Calculated properties

Q: What does r²SCAN+rVV10 give for a surface Al atom (bonded to 6 Ni and 2 Al, and to Cl of the adsorbate; 0.2 Å above the adsorbate-free surface's top heavy atom; one of 2 alike) beside intact adsorbed AlCl3 on clean NiAl(110) slab (coverage = 1.08/nm2)?
A: The Al-Ni bond length (min) is 2.49 Å, the d_max(Al–Ni) is 2.67 Å, the d_min(Al–Al) is 2.87 Å, the largest bonded Al–Al distance is 2.89 Å and the Al–Cl bond length to the adsorbate is 2.45 Å.